Simulation summary

r2SCAN run on tetragonal Pb2Pd (space group I4/mcm), +1.5% (001) biaxial strain finished: calculated E_gap = 0.00 eV [experiment: unstrained Pb2Pd (C16, I4/mcm): band gap = 0 eV (a metal, no gap)]
r2SCAN run on monoclinic Hg2BaSi2Te7 (space group Pc) finished: calculated E_gap = 0.19 eV
rev-vdW-DF2 run on orthorhombic Mo2WNbSe8 (space group Pmm2), -1.5% (010) biaxial strain finished: calculated E_gap = 0.00 eV
HSE06@PBE run on GaS, 2D sheet finished: calculated E_gap = 3.36 eV